Q: What does HSE06 ΔSCF on r²SCAN+rVV10 geometries give for a C atom (in a molecule with no bond to the surface; bonded to H, C and S; one of 2 alike) of intact adsorbed thiophene on a-HfO2 functionalized with OH at 6.7 groups/nm² (areal coverage of 0.84 per square nanometer) (remark: its lab check passed, but had no case like this; one small patch, and a learned potential made the glass)?
A: The BE(C 1s) relative to E_vac of the surface prior to adsorption (single-line experimental calibration) is 289.71 eV.

Task: estimate the RPBE result for vanadium (V, which isn't a vacancy) on W's site next to a vacancy of W in W in Im-3m (in the lowest form on its migration path) (remark: a rival form or path lies close; the same calculation in PBEsol missed its lab check).
Answer: algebraically smallest eigenvalue of Pij, the elastic dipole tensor (positive if the crystal expands) -14.4 eV, median of the three elastic dipole tensor eigenvalues (positive when the crystal tends to expand) -14.3 eV and maximum eigenvalue of the elastic dipole tensor Pij (positive = expansive) -13.9 eV

Q: What does HSE06//r²SCAN+rVV10 give for the reaction O(surface) + 2 HF(g) → 2 F(surface) + H2O(g) on α-quartz SiO2(0001) after exchange of 2.8 O/nm² for F at a F:O ratio of 2:1, starting from the bare siloxane termination (lateral cell area of 1.44 nm²) (remark: not checked against measurements)?
A: The coverage-averaged reaction energy, 0 → this coverage is -1.58 eV and the average reaction energy from 1.4 per nm² to this coverage is -1.46 eV.

Q: What does r²SCAN on HSE06 geometries give for Sr on Hf's site next to Y on Hf's site in HfZrO4 in Pc (polar orthorhombic phase, Hf and Zr in alternate (001) planes, charge 0, spin 1/2, about C1 symmetry, nucleus: Hf with 7 O at 1.96 to 2.25 Å, 3.14 Å from the atom with the most spin) (remark: a lower, rearranged state exists; the isotropic part lacks core polarization)?
A: The Hf-177 isotropic HFCC is -5.74 MHz and the dipolar ¹⁷⁷Hf hyperfine coupling constant T (A∥ = a_iso + 2T) is -0.16 MHz.

Q: What does rev-vdW-DF2 give for substitutional Mn on the Al sublattice at the Al3Sc(111)/bilayer graphene coincidence interface (interfacial area of 0.87 nm² per solute, 3:16 surface-cell matching, rotated 30°, strains of 1.8% and 1.8% applied to the graphene) (remark: the same calculation in r2SCAN missed its lab check; an idealized interface, with no sites tried inside the graphene)?
A: The Rice-Wang change in work of separation per solute atom, solute on the Al3Sc fracture surface (negative if embrittling) is 0.03 eV.

Task: estimate the r²SCAN+rVV10 result for a Ta atom (bonded to 4 N, and to O of the surface) of intact adsorbed Ta(NtBu)(NEt2)3 on bare alpha-Al2O3 (0001) (areal coverage of 0.73 per square nanometer) (remark: partly dissociated, with a bond stretched by over 18%).
Answer: distance from Ta to its nearest bonded N neighbour 1.78 Å, longest Ta–N bond length 2.37 Å, Ta–O bond length to the surface 2.18 Å and vertical distance above the highest heavy atom of the adsorbate-free surface 2.3 Å

Q: What does HSE06 hybrid DFT give for the In-Zn pair (In_Ga–Zn_Ga) in wurtzite gallium mononitride in P63mc (charge 0, spin 1/2, about Cs symmetry, nucleus: N with 2 Ga at 1.91 Å, 1 Zn at 1.98 Å and 1 In at 2.12 Å, 3.16 Å from the atom with the most spin)?
A: The ¹⁴N A-tensor eigenvalue of smallest magnitude is 0.48 MHz, the principal component of A(¹⁴N) with the second-largest magnitude is 0.59 MHz, the ¹⁴N HFC tensor principal value of greatest magnitude is 23.8 MHz and the core-polarization contribution to the ¹⁴N isotropic hyperfine coupling constant is -7.90 MHz.

Task: estimate the DD-r²SCAN result for the Ca-vacancy pair (Ca_Al–V_N) in wurtzite aluminium nitride in P63mc (total magnetization (μB): 0 for q = 0, 1 for q = -1) (remark: such barriers missed their lab check, and real ones can be far lower).
Answer: Marcus activation energy for electron capture by the defect in charge state 0 0.14 eV

Q: What does HSE06 on r²SCAN geometries give for an In atom (bonded to 5 O at 2.11 to 2.26 Å) in amorphous In-Ga-Zn oxide (In:Ga:Zn = 2:3:1) (defect-free, quenched sample 6) (remark: such values missed their lab check, which had only other elements; a learned potential made the glass; the sign means little, as η is near 1)?
A: The quadrupole coupling constant C_Q of ¹¹⁵In is 166 MHz.

Task: estimate the HISS result for a N dopant on an O site in hexagonal lanthanum sesquioxide (total magnetization (μB): 2 for q = +3, 1 for q = +2) (remark: one charge is never the lowest (negative U); from an extrapolated curve; such barriers missed their lab check, and real ones can be far lower).
Answer: classical barrier for electron capture at charge state +3 (configuration-coordinate diagram) 1.34 eV

Q: What does harmonic transition-state theory on optB88-vdW//rev-vdW-DF2 give for the elementary step CH3CH2I* → C2H5* + I* on Cl-covered Mo(110) with 8.9 preadsorbed Cl atoms per nm² (simulation cell of 1.12 nm² in the surface plane) (remark: the same calculation in rev-vdW-DF2 missed its lab check on clean surfaces' barriers; the layer rearranges into a higher form than its reference, and a lower one may exist; the barrier may be too high, as the path starts above the reactants' lowest state; the saddle is mainly another motion than the bond's breaking)?
A: The 300 °C reverse rate constant per site at unit coverages, log10(k/s⁻¹) is 5.4.

Q: What does PBEsol on r²SCAN geometries give for vacancy-mediated migration of Ca in trigonal ditantalum carbide in P-3m1 (occupying the Ta lattice site, associated with a missing Ta atom) (remark: the same calculation in r2SCAN missed its lab check)?
A: The Q at fixed vacancy concentration is 2.78 eV.